BiTl4F7 (C2/m, no. 12) by r²SCAN+rVV10 → cell volume per atom 20.4 A^3/atom
InPd6Cr (P4/mmm, no. 123) by r²SCAN → cell volume per atom 15.4 A^3/atom
Tc2Lu5O12 (C2/m, no. 12) by r²SCAN → cell volume per atom 12.4 A^3/atom
Ca3C3Br2 (Cmcm) by r²SCAN → cell volume per atom 19.9 A^3/atom